Calculated properties

Task: estimate the PET-MAD-S 1.6 (machine-learned potential) result for Al3AuRh2Zr3 in No. 189.
Answer: GH 61.80 GPa, E_VRH 162.2 GPa, elastic constant C11 232.8 GPa, elastic constant C12 85.23 GPa, elastic constant C13 126.6 GPa and elastic constant C33 162.8 GPa